Calculated properties

HSE06 predicts that an oxygen–sulfur defect pair (O_N–S_N) in wurtzite aluminum nitride (charge +1, spin 1/2, about C1 symmetry, nucleus: Al with 3 N at 1.88 to 1.91 Å and 1 O at 2.04 Å, 2.69 Å from the atom with the most spin) (remark: this charge is never the stable one) has a ²⁷Al quadrupolar coupling constant of 12.0 MHz, an asymmetry parameter of the electric-field-gradient (EFG) tensor of 0.15, a site spin magnetisation (Voronoi-cell integration) of 0.171 electrons, a s-projected spin magnetization within the atom's PAW sphere of 0.013 electrons, a N_p↑ − N_p↓ in the atom's PAW sphere of 0.034 electrons and a d-projected spin magnetization within the atom's PAW sphere of 0.016 electrons.
r2SCAN on HSE06 geometries gives a fluorine–nitrogen defect pair (F_O–N_O) in theta-alumina (charge +1, spin 1/2, on the O site with 3 Al at a mean 1.83 Å and the O site with 3 Al at a mean 1.79 Å, about C1 symmetry, nucleus: Al with 4 O at 1.86 to 1.99 Å and 1 N at 1.88 Å, 1.88 Å from the atom with the most spin) (remark: the sign means little, as η is near 1) a ²⁷Al quadrupolar coupling constant of -11.7 MHz.